Within r2SCAN, Ba₂GaTaO₆ (space group P4/mmm) (-1.2% (100) biaxial strain) is found to have an elastic strain energy of 3.820 meV per atom and a mean in-plane stress σ_∥ (positive = tensile) of -3.951 GPa.